According to r²SCAN+rVV10, C12H10Na2O6P2 (space group C2/c) has a bulk modulus of 28 GPa.
According to r2SCAN, BaScNi4P4 (space group P4/mmm) has a bulk modulus of 109 GPa.
According to r²SCAN+rVV10, BiIn3Se6 (space group P2_1/m) has a bulk modulus of 33 GPa.
At the r2SCAN level, NbNiGe2 (space group P4/nmm) shows a bulk modulus of 164 GPa.